First-principles data

crystal; theory; remark; Nb–V pair migration energy along [1-20] (Ir sites) [eV]
GB diffusion of Nb in the Σ5 (210)[001] symmetric tilt GB of fcc Ir; DFT-PBEsol; "the same calculation in r2SCAN missed its lab check; may depend on the cell's width"; 2.14